r2SCAN meta-GGA run on SnPbSi4C5Ge (space group Cm, No. 8) (remark: doubtful: the cell and its end members may not have kept one structure) finished: mixing energy relative to Sn2Si4C5Ge and Pb2Si4C5Ge in the Cm structure = 65.77 meV/atom